First-principles data

formula, system, functional, remark, result
gas-phase reaction Al(CH3CH(CH2)CH3)2Br → Al(CH3CH(CH2)CH3)(CH3)Br + CH3CHCH2, -, r2SCAN+rVV10//PBE0-D3(BJ), not checked against measurements, 298 K enthalpy of reaction 82.1 kJ/mol
the gas-phase reaction InMe2(OtBu) → InMe2(OH) + Me2C=CH2, -, ωB97M(2)//PBE0-D3(BJ), not checked against measurements, "molar enthalpy of reaction, Δ_rH_m, at 298 K 61.9 kJ/mol"
gas-phase reaction SiHMe(OEt)2 → SiMe(OEt) + EtOH, -, ωB97M-V//PBE0-D3(BJ), not checked against measurements, "molar enthalpy of reaction, Δ_rH_m, at 298 K 283.0 kJ/mol; ΔG_rxn at 298 K and 1 bar 228 kJ/mol; ΔG_rxn at 500 K and 1 bar 189 kJ/mol; ΔG_rxn at 700 K and 1 bar 151 kJ/mol"
the gas-phase reaction Ti(CH3)2Cp2 → Ti(CH3)Cp2 + CH3, -, CCSD(T)//PBE0-D3(BJ), -, 298 K enthalpy of reaction 190.3 kJ/mol
the gas-phase reaction HfI4 + SiF(OH)(OSiH3)2 → Hf(OSiF(OSiH3)2)I3 + HI, second reactant: a molecular model of a silanol beside a fluoride; surface modeled: silica, PW6B95-D3(BJ)//ωB97X-D3(BJ), not checked against measurements, H(products) − H(reactants) at 298 K -35.4 kJ/mol
the gas-phase reaction SiMe3(NHiPr) → SiMe3(NH2) + propene, -, ωB97M(2)//PBE0-D3(BJ), not checked against measurements, "molar enthalpy of reaction, Δ_rH_m, at 298 K 68.4 kJ/mol"
gas-phase reaction SiMe2Cl2 + H2O → SiMeCl2(OH) + CH4, -, CCSD(T)//PBE0-D3(BJ), -, "molar enthalpy of reaction, Δ_rH_m, at 298 K -102.4 kJ/mol"
gas-phase reaction NbH5 + H2O → NbH4(OH) + H2, -, ωB97M-V//PBE0-D3(BJ), not checked against measurements, "molar enthalpy of reaction, Δ_rH_m, at 298 K -188.8 kJ/mol; ΔG_rxn at 298 K and 1 bar -178 kJ/mol; ΔG_rxn at 500 K and 1 bar -172 kJ/mol; ΔG_rxn at 700 K and 1 bar -167 kJ/mol"